Simulation summary

[r²SCAN] orthorhombic AlSmO3: mean Bader charge on samarium atoms = 2.19 e, mean Bader charge on aluminum atoms = 2.59 e, mean Bader charge on oxygen atoms = -1.60 e
[r2SCAN+rVV10] rhombohedral Sc7BBr12 (space group R-3): mean Bader charge on scandium atoms = 1.63 e, mean Bader charge on boron atoms = -2.58 e, mean Bader charge on bromine atoms = -0.74 e